First-principles data

H_i in a-In-Ga-Zn-O (In:Ga:Zn = 4:1:1), site average / HSE06 + transition-state theory with r²SCAN prefactors (remark: a learned potential made the glass; not checked against measurements) / log10 of the lowest-barrier hop's rate per second (charge +1, the proton moves to another O, at 100 °C): 6.0 / log10 of the lowest-barrier hop's rate per second (charge +1, the proton moves to another O, at 250 °C): 8.0 / log10 of the lowest-barrier hop's rate per second (charge +1, the proton moves to another O, at 400 °C): 9.1
oxygen vacancy in amorphous mixed In–Ti oxide, metal ratio In:Ti = 5:1, site average / DD-PBE0 + transition-state theory with r²SCAN prefactors (remark: a learned potential made the glass; not checked against measurements; only 9 of 24 sites gave a value; in r2SCAN it would probably ionise first at most sites; a larger cell would probably lower r2SCAN's barrier at most sites) / log10 of the lowest-barrier hop's rate per second (charge 0, the vacancy moves, at 100 °C): -6.4 / log10 of the lowest-barrier hop's rate per second (charge 0, the vacancy moves, at 250 °C): -0.8 / log10 of the lowest-barrier hop's rate per second (charge 0, the vacancy moves, at 400 °C): 2.3
interstitial H in amorphous In-Si oxide (In:Si = 5:1), mean over sites / DD-PBE0 + transition-state theory with r²SCAN prefactors (remark: a learned potential made the glass; not checked against measurements; only 6 of 18 sites gave a value; in r2SCAN it would probably ionise first at some sites; a larger cell would probably lower r2SCAN's barrier at some sites) / log10 of the lowest-barrier hop's rate per second (charge -1, from H on metal to a hydroxyl, at 100 °C): 1.2 / log10 of the lowest-barrier hop's rate per second (charge -1, from H on metal to a hydroxyl, at 250 °C): 4.7 / log10 of the lowest-barrier hop's rate per second (charge -1, from H on metal to a hydroxyl, at 400 °C): 6.7
a-In2O3:Cl_i, site average / DD-PBE0 + transition-state theory with r²SCAN prefactors (remark: a learned potential made the glass; not checked against measurements; a lower hop is often missed; one hop doesn't show how mobile it is) / log10 of the lowest-barrier hop's rate per second (charge -1, Cl moves to another place, at 100 °C): -10.7 / log10 of the lowest-barrier hop's rate per second (charge -1, Cl moves to another place, at 250 °C): -3.9 / log10 of the lowest-barrier hop's rate per second (charge -1, Cl moves to another place, at 400 °C): -0.1
H interstitial in amorphous In-Y-O (In:Y = 5:1), site average / HSE06 + transition-state theory with r²SCAN prefactors (remark: a learned potential made the glass; not checked against measurements) / log10 of the lowest-barrier hop's rate per second (charge +1, the proton moves to another O, at 100 °C): 4.8 / log10 of the lowest-barrier hop's rate per second (charge +1, the proton moves to another O, at 250 °C): 7.2
O interstitial in low-density amorphous InGaZnO4 (5.24 g/cm³), site average / HISS + transition-state theory with r²SCAN prefactors (remark: a learned potential made the glass; not checked against measurements; it may sooner change its charge at some sites; a lower hop is often missed) / log10 of the lowest-barrier hop's rate per second (charge -2, the spare oxide ion moves on, at 100 °C): -0.6 / log10 of the lowest-barrier hop's rate per second (charge -2, the spare oxide ion moves on, at 250 °C): 3.2 / log10 of the lowest-barrier hop's rate per second (charge -2, the spare oxide ion moves on, at 400 °C): 5.3
two H at a single O vacancy site in amorphous Ga Zn oxide with Ga and Zn in the atomic ratio 1:1, site average / HSE06 + transition-state theory with r²SCAN prefactors (remark: a learned potential made the glass; not checked against measurements) / log10 of the lowest-barrier hop's rate per second (charge 0, from two H on metals to one H on metal and a hydroxyl, at 100 °C): -5.8 / log10 of the lowest-barrier hop's rate per second (charge 0, from two H on metals to one H on metal and a hydroxyl, at 250 °C): -0.5 / log10 of the lowest-barrier hop's rate per second (charge 0, from two H on metals to one H on metal and a hydroxyl, at 400 °C): 2.6
substitutional F on the O site in amorphous In-Zn-O (In:Zn = 1:1), site average / HISS + transition-state theory with r²SCAN prefactors (remark: a learned potential made the glass; not checked against measurements; a lower hop is often missed; one hop doesn't show how mobile it is) / log10 of the lowest-barrier hop's rate per second (charge +1, F moves to another place, at 100 °C): -12.4 / log10 of the lowest-barrier hop's rate per second (charge +1, F moves to another place, at 250 °C): -5.1 / log10 of the lowest-barrier hop's rate per second (charge +1, F moves to another place, at 400 °C): -1.0